scalar-relativistic LDA predicts that a pair of neutral As and Tc atoms in vacuum (lowest electronic state found, relative to the separate atoms) (remark: not checked against measurements) has an interatomic potential energy U(r) at r = 0.3 Å of 8890.6 eV, an interatomic potential energy U(r) at r = 0.35 Å of 5941.8 eV, an interatomic potential energy U(r) at r = 0.4 Å of 4125.1 eV, an interatomic potential energy U(r) at r = 0.45 Å of 2985.0 eV, an interatomic potential energy U(r) at r = 0.5 Å of 2162.5 eV and an interatomic potential energy U(r) at r = 0.6 Å of 1136.9 eV.
B2GP-PLYP-D3(BJ)//ωB97X-D3(BJ) predicts that the gas-phase dissociative ionization e⁻ + As(OH)2 → As(OH) + OH⁺ + 2 e⁻ (remark: not checked against measurements) has a thermochemical threshold E_th(0 K) of 16.43 eV.
PBEsol ΔSCF on r²SCAN+rVV10 geometries predicts that an O atom (in CO; bonded to C) of reacted Cr(CO)6 (split into C5CrO5 (on Ru) and CO (on Ru)) on O(2×2)/Ru(0001) surface with hcp-site O at 1/4 ML coverage (coverage 0.99 per nm²) (remark: its lab check passed, but had no case like this; other products may be lower) has an O 1s binding energy (referenced to the Fermi level, calibrated to one measured line) of 531.79 eV.
HSE06 predicts that a Si dangling bond (backed by two Ge and one O) with added NH2 near the interface of HfO2/SiO2 on Si0.75Ge0.25(001) strained to Si (0.4 Å into the Si0.75Ge0.25 from interface 4, the lower (001) face of Si0.75Ge0.25 against SiO2) (remark: one site in one model; the site was built around H, so may be tight; a lower structure may be missing; not checked against measurements) has a passivation reaction energy (negative if exothermic) exchanging atoms with N2 molecules and H2 molecules (Fermi level at mid-gap of Si0.75Ge0.25) of -2.80 eV and a passivation reaction energy (negative if exothermic) from NH3, releasing 1/2 H2 (Fermi level at mid-gap of Si0.75Ge0.25) of -1.68 eV.